* TiMo4Ru (C2/m): DFT-r2SCAN average Ru-site bond length (14 nearest neighbors) 2.896 Å